Computed values

When the gas-phase dissociative ionization e⁻ + SiEtCl3 → SiCl3⁺ + C2H5 + 2 e⁻ is calculated with r2SCAN-D4//ωB97X-D3(BJ) (remark: not checked against measurements), the 0 K thermochemical threshold energy is 11.47 eV.